RPBE gives an ordered alloy formed by replacing 1 out of every 16 Cu atoms with Zn in Cu (Fm-3m, #225) (neutral Cu15Zn cell of symmetry Im-3m) a mean lattice constant a (of the host's cell) of 3.686 Å. RPBE//rev-vdW-DF2 predicts that NHNH on Rh(100) (remark: the same calculation in rev-vdW-DF2 missed its lab check on binding energies) has a harmonic free energy of adsorption at 10 Pa (200 °C) of -0.75 eV, a harmonic free energy of adsorption at 10 Pa (300 °C) of -0.48 eV and a harmonic free energy of adsorption at 10 Pa (400 °C) of -0.21 eV.